Calculated properties

- Al₈P₃As₅ (P2): MACE-MPA-0+D3(BJ) (machine-learned potential) Hill shear modulus 37.99 GPa, E_Hill 100.4 GPa, Poisson's ratio (Voigt–Reuss–Hill average) 0.322, Vickers hardness (empirical model) 5.736 GPa, polycrystalline longitudinal sound velocity 6.653 km/s, speed of sound (shear waves, polycrystal) 3.410 km/s
- CaNiF5 (C2/c): r2SCAN meta-GGA net magnetic moment μ 0.07 Bohr magnetons per atom
- B2 WMo: revTPSS cell volume per atom 15.7 Å3/atom
- Cd₂HgS₂Se (P3m1), under 1.5 GPa pressure: DFT (PBE) cell volume per atom 26.9 Å3/atom
- ScGa₂Al₃N₆ (C2/m): r2SCAN meta-GGA cell volume per atom 9.2 Å3/atom
- TiNbN₂ (P4/mmm): DFT (PBEsol) electronic density of states near the Fermi level (within about 0.2 eV) 0.430 states/eV per atom, mean Fermi speed 8.430 10⁵ m/s
- LiAg2Cd (Fm-3m): vdW-DF-cx calculated band-gap energy 0.00 eV
- Ag₆Ni₆MnO₁₄ (R3̄): PBE+U unit-cell parameter a 7.936 Å, c-axis lattice parameter 16.70 Å